DFT results

When an O atom (bonded to 2 Ga and 1 Zn at 1.82 to 1.98 Å) in non-crystalline In–Ga–Zn oxide with [In]:[Ga]:[Zn] = 2:1:2 (quenched, defect-free, sample ID 2) is calculated with r²SCAN with semicore states (remark: such values missed their lab check; a learned potential made the glass), the ¹⁷O quadrupolar coupling constant C_Q is 4.73 MHz.
When the gas-phase reaction VBr2 → VBr + Br is calculated with a collision-limit estimate on r²SCAN-D4//PBE0-D3(BJ) (remark: not checked against measurements), the upper-bound log10 k(p→∞) at 200 °C, with k in s⁻¹ is -27.1, the upper-bound log10 k(p→∞) at 300 °C, with k in s⁻¹ is -19.5 and the upper-bound log10 k(p→∞) at 400 °C, with k in s⁻¹ is -14.1.
We ran LAK on r²SCAN geometries on the R3m phase of InGaZnO4 with tin impurities occupying 4% of the gallium lattice sites (4.9×10²⁰ per cm³) (crystal with separate Ga and Zn layers, neutral dopants in a periodic supercell, undoped r2SCAN lattice parameters, without SOC) (remark: not checked against measurements) and found that its M_rms·V_cell for dopant scattering of electrons (q = 0.50 Å⁻¹, states 0.80 eV from E_c) is 170 eV Å³.
We ran HSE06 ΔSCF on r²SCAN geometries on Mo at the Zr position in baddeleyite (zirconium(IV) oxide) (charge +2, atom: O with 1 Mo at 1.83 Å and 2 Zr at 2.25 to 2.31 Å, 1.8 Å from the defect) (remark: such values missed their lab check) and found that its O 1s core-level shift relative to the same site in the perfect crystal is 1.47 eV and its O 1s binding energy minus its site-averaged value in the defect-free lattice is 1.22 eV.
We ran CCSD(T)//PBE0-D3(BJ) on the gas-phase reaction ZrCl(OMe)3 → Zr(OMe)3 + Cl (remark: not checked against measurements) and found that its enthalpy of bond dissociation at 298 K is 496.4 kJ mol⁻¹.
When ClF3 adsorbed on dried amorphous SiO2, with strained, exposed Si and 1.4 free OH per nm² (coverage 0.69 per nm², intact) is calculated with r²SCAN+rVV10 (remark: one small patch, and a learned potential made the glass; the surface is metastable, as it has a lower form; at best metastable, as a reacted form is lower in r2SCAN+rVV10), the sum of the net atomic Bader charges over the adsorbate is -0.05 e and the vacuum level shift ΔE_vac due to adsorption is 0.13 eV.
When the gas-phase oxidative addition of CH3CH2I to W(CO)5 to form W(C2H5)I(CO)5 is calculated with ωB97M-V//ωB97X-D3(BJ) (remark: this method missed its lab check on transition metals' reaction enthalpies), the 298 K reaction enthalpy is -92.0 kJ mol⁻¹, the Gibbs free energy of the products relative to the reactants at 100 °C and 1 bar is -28.8 kJ mol⁻¹, the Gibbs free energy of the products relative to the reactants at 200 °C and 1 bar is -11.5 kJ mol⁻¹, the Gibbs free energy of the products relative to the reactants at 300 °C and 1 bar is 5.7 kJ mol⁻¹ and the Gibbs free energy of the products relative to the reactants at 400 °C and 1 bar is 22.6 kJ mol⁻¹.
We ran B2GP-PLYP-D3(BJ)//ωB97X-D3(BJ) on the gas-phase dissociative electron attachment e⁻ + Te(iPr)F → Te(iPr) + F⁻ (remark: not checked against measurements; a structure keeps a stray imaginary mode) and found that its thermochemical threshold E_th(0 K) is 0.17 eV.
When Tl-doped SiGe (F-43m, 6.25% of Si sites substituted, 1.5×10²¹ cm⁻³) (ordered alloy supercell, periodic charge-neutral doping, pristine r2SCAN lattice constants, SOC not included) is calculated with LAK on r²SCAN geometries (remark: not checked against measurements), the distance of the Fermi level below the top of the valence band when as many holes are added to the undoped host's rigid bands is 0.442 eV and the density of states at E_F with the host bands unperturbed and E_F shifted to give the same hole concentration is 5.6e+21 per eV per cm³.
When an O atom (bonded to 3 In and 1 Ga; 3.09 Å from the defect) at an O vacancy holding one H (charge +1; as H on metal; the missing O was bonded to 2 In, 1 Ga and 1 Zn; nearest metals Ga at 2.0 Å, Zn at 2.2 Å, In at 2.4 Å, In at 2.6 Å and In at 2.8 Å) in non-crystalline In–Ga–Zn oxide with [In]:[Ga]:[Zn] = 4:1:1 is calculated with LAK on r²SCAN geometries (remark: such values missed their lab check; a learned potential made the glass), the ¹⁷O quadrupolar coupling constant C_Q is 3.00 MHz.
We ran harmonic transition-state theory on optB88-vdW//rev-vdW-DF2 on CHC(C)CH(ads) → CHCC(ads) + CH(ads) on Mo(111) (remark: the same calculation in rev-vdW-DF2 missed its lab check on barriers; the barrier may be too low, as DFT didn't follow the whole path) and found that its base-10 logarithm of the forward reaction rate constant in s⁻¹ at 200 °C is 5.5, its base-10 logarithm of the forward reaction rate constant in s⁻¹ at 300 °C is 6.9, its base-10 logarithm of the forward reaction rate constant in s⁻¹ at 400 °C is 7.9 and its common logarithm of the rate constant of the back reaction in s⁻¹ per site, at 300 °C and unit coverages is 3.7.
When B at the Ir/TiN coincidence phase boundary with (111) planes facing each other and Ti-terminated TiN (1 solute per 1.02 nm², 16:13 surface unit cell match, twist angle 13.9°, TiN strain 0.8% and 0.8%) is calculated with RPBE (remark: the same calculation in r2SCAN missed its lab check; an idealized interface, with no sites tried inside the TiN; the conductor would break within itself first), the effect of solute on work of separation, per solute atom, Rice-Wang (positive = cohesion-enhancing, negative = embrittling), Ir-side fracture surface carrying the solute is -0.39 eV.
We ran ωB97M-V//ωB97X-D3(BJ) on the gas-phase ion-pair formation e⁻ + Ga(iPr)3 → Ga(iPr)2⁺ + iPr⁻ + e⁻ (remark: not checked against measurements) and found that its thermochemical threshold E_th(0 K) is 8.71 eV.
When gaseous TeMe(CF3) (name: methyl(trifluoromethyl)tellurium) is calculated with ωB97M-V//ωB97X-D3(BJ), the Te 5p contribution to the orbital occupied by the extra electron at the optimized anion geometry is 58 %, the C 2s contribution to the orbital occupied by the extra electron at the optimized anion geometry is 16 %, the C 2p contribution to the orbital occupied by the extra electron at the optimized anion geometry is 12 %, the F 2p contribution to the orbital occupied by the extra electron at the optimized anion geometry is 6 %, the fraction of the relaxed anion's excess-electron orbital outside the occupied free-atom shells is 8 % and the rms radius of the added electron's orbital at the anion equilibrium geometry is 2.1 Å.
We ran DFT (r2SCAN) on S substituting for Cu at the coincidence interface of Al-terminated θ-CuAl2(001) with TiN(001) (solute occupying an Cu site 1.5 Å from the interface plane, one per 0.72 nm², surface cells matched 1:4, rotated by 0°, TiN strained 0.3% and 0.3%) (remark: not checked against measurements; an idealized interface, with no sites tried inside the TiN; the solute relaxes over 1 Å off that site) and found that its energy of the segregated solute minus that of the solute on a substitutional site in bulk CuAl2 is -0.70 eV.
When Zn on Si's site next to interstitial Fe in diamond cubic Si (space group Fd-3m) (charge -1, spin 3/2, about C3v symmetry, nucleus: Si with 4 Si at 2.35 to 2.36 Å, 4.61 Å from the atom with the most spin, mean of 3 alike) is calculated with r²SCAN on HSE06 geometries (remark: the isotropic part lacks core polarization), the ²⁹Si a_iso is -2.36 MHz and the silicon-29 dipolar hyperfine coupling constant (A∥ − A_iso)/2 is -0.39 MHz.
We ran DFT (r2SCAN) on the 12 non-hydroxyl O atoms (those within 4 Å of the defect) at interstitial H (charge +1; as a hydroxyl; nearest metals Zn at 2.4 Å, Zn at 2.6 Å, Zn at 2.9 Å, In at 2.9 Å and In at 3.4 Å) in amorphous In-Ga-Zn oxide (In:Ga:Zn = 1:1:2) (remark: not checked against measurements; a learned potential made the glass; without the cell's charged background, about 0.2 eV higher per unit of positive charge) and found that its site-averaged initial-state O 1s CLBE shift relative to the same sites without the defect is 0.16 eV.
When solid Ru(C11H18)(cod) (C11H18 has SMILES C=C(CC(C)=C([CH2-])C)[C-](C)C) (4 formula units per primitive cell of the P21/c molecular crystal) is calculated with r²SCAN+rVV10//rev-vdW-DF2 (remark: the same calculation in rev-vdW-DF2 missed its lab check on differences between like compounds), the static energy of sublimation ΔE_sub, phonons and molecular vibrations excluded is 131.9 kJ mol⁻¹ and the enthalpy of sublimation at 298 K, estimated as the static sublimation energy minus 2RT is 127.0 kJ mol⁻¹.
When the reaction AlH2(N(CH3)2)* → AlH2* + N(CH3)2* on Al-terminated γ-TiAl(110) is calculated with rev-vdW-DF2, the Al-N bond length in the transition state (breaking bond) is 3.20 Å, the imaginary frequency of the transition state (magnitude, rigid slab) is 99 cm^-1, the Bader charge on the adsorbate in the transition state (net) is -1.42 e and the zero-point energy contribution to the forward activation barrier is -0.05 eV.
When an In atom (bonded to 5 O; 2.93 Å from the defect) at interstitial H (charge -1; as a hydroxyl; nearest metals Zn at 2.3 Å, Zn at 2.5 Å, In at 2.7 Å, In at 2.9 Å and In at 2.9 Å) in amorphous InZnO_x (In/Zn = 2/1) is calculated with DFT (r2SCAN) (remark: such values missed their lab check, which had only other elements; a learned potential made the glass; it may ionize in a larger cell; metals trap two of the electrons, and in HSE06 such forms are almost never as stable as charge +1; includes a lasting rearrangement of the glass), the ¹¹⁵In quadrupole coupling C_Q (eQV_zz/h) is 191 MHz and the electric field gradient asymmetry parameter is 0.57.
When a Te substitutional in Ta (elemental tantalum) (space group #229) is calculated with RPBE + defect scattering theory, the dρ_0/dc (c → 0) is 6.73 μΩ cm per at.%.
We ran r²SCAN+rVV10//rev-vdW-DF2 on the decomposition of surface-bound CH2OH to surface-bound CHOH and hydrogen adatom on Ni(111) (remark: the same calculation in rev-vdW-DF2 missed its lab check) and found that its intrinsic activation energy of the surface step, from the adsorbed reactant is 0.63 eV.
We ran vdW-DF2 on BuNH2 adsorbed on W(110), with half a layer of O in threefold hollows (2×1) (intact molecule, surface coverage 0.88 nm^-2) and found that its shortest bond length between an N atom of the adsorbate and an W atom of the surface is 2.42 Å.
When Co on B's site in zinc-blende BP (space group F-43m) (charge +1, 1 unpaired electron, no free-carrier scattering) is calculated with r²SCAN + T-matrix and Boltzmann transport (remark: this method missed its lab check on dopants that give free carriers; leaves out scattering by the defect's spin or reorientation; rough, as its spin state depends on the k-points), the defect concentration n_d that lowers κ_L by 10% at 300 K is 6.2e+17 cm^-3 and the defect concentration n_d that lowers κ_L by 50% at 300 K is 1.3e+19 cm^-3.
When the reaction Ru(tmm)(CO)3 → Ru(tmm)(CO)2* + CO* (Ru(tmm)(CO)3 = tricarbonyl(trimethylenemethane)ruthenium) at a full inhibitor layer of CF3COOH (bound by CF3COOH → C2O2F3* + ½ H2; 6.1 per nm²), less one molecule per cell, on clean Cu(111) surface (1.48 nm² surface unit cell, gas-phase pressure of 10 Pa) is calculated with transition-state theory on rev-vdW-DF2//r²SCAN+rVV10 (remark: not checked against measurements; a surface atom is drawn up, over an unknown barrier; an unconfirmed saddle; the inhibitors move aside, over an unknown barrier; with estimated vibrations), the log k (base 10, k in s⁻¹) for the surface reaction from the adsorbed state at 250 °C is -7.4.
We ran PBEsol ΔSCF on r²SCAN geometries on a Hf atom (bonded to 6 O at 1.98 to 2.17 Å; 3.4 Å into the monoclinic HfO2(001) from the electrode's outer plane) in a stack of metal-insulator-metal stack (monoclinic HfO2(001), TaC(001) electrodes) (remark: atoms' shifts narrowly missed their lab check; one small model of the interface; a final state screened by an electron from the metal, up to 1 eV under the poorly screened one; the oxide's binding energies are probably too high) and found that its Hf 4f binding-energy shift from gaseous HfF4 (Fermi-level reference for the solid, vacuum-level reference for the gas) is -8.42 eV.
We ran scalar-relativistic CCSD(T) on a free pair of neutral carbon and tin atoms (lowest state identified, atoms colliding head-on, vs. initial relative kinetic energy) (remark: not checked against measurements) and found that its minimum internuclear distance at a collision energy of 1 eV is 1.527 Å, its minimum internuclear distance at a collision energy of 3 eV is 1.455 Å, its minimum internuclear distance at a collision energy of 10 eV is 1.307 Å, its minimum internuclear distance at a collision energy of 30 eV is 1.105 Å, its minimum internuclear distance at a collision energy of 100 eV is 0.848 Å and its minimum internuclear distance at a collision energy of 300 eV is 0.634 Å.
When Ruddlesden-Popper Sr4Ti3O10 ((001) film at +0.5% biaxial strain, space group I4/mmm) is calculated with DD-PBE0 on r²SCAN+rVV10 geometries (remark: not checked against measurements), the calculated energy band gap is 3.4 eV.
When CH2CHCHCH2/Ru(10-11) is calculated with detailed balance with unit sticking on r²SCAN+rVV10//rev-vdW-DF2 (remark: the same calculation in rev-vdW-DF2 missed its lab check on binding energies), the common logarithm of the desorption rate coefficient k_des in s⁻¹ at 200 °C is -16.0, the common logarithm of the desorption rate coefficient k_des in s⁻¹ at 300 °C is -10.0 and the common logarithm of the desorption rate coefficient k_des in s⁻¹ at 400 °C is -5.8.
When the reaction Si-O + NH3 → Si-NH2 + H-O of one molecule with one Si-O bond in a-Si2N2O (attack at the Si of one SiO1N3 unit, 1.61 Å bond taken as typical, leaving O shared by 2 Si with a bridging angle of 163°) is calculated with r²SCAN+rVV10 (remark: a learned potential made the glass; the highest of 2 saddles; a higher saddle may lie on the way), the zero-point energy correction to the transition-state energy relative to the free gas and the empty glass is 0.04 eV.
When the AbC/AcB structure of antiparallel (AP) bilayer PtS2 (compressive normal stress of 8 GPa across the layers, letters run bottom to top, capital letters denote anions) is calculated with HSE06 on r²SCAN+rVV10 geometries (remark: not checked against measurements), the calculated energy band gap is 1.5 eV.
We ran LAK on r²SCAN geometries on an O atom (bonded to 1 In and 2 Ga; 3.01 Å from the defect) at interstitial H (charge +1; as a hydroxyl; nearest metals In at 2.7 Å, In at 2.7 Å, In at 2.7 Å, Ga at 3.0 Å and In at 3.3 Å) in amorphous In-Ga oxide (In:Ga = 1:1) (remark: such values missed their lab check; a learned potential made the glass) and found that its ¹⁷O quadrupolar coupling constant C_Q is 4.24 MHz.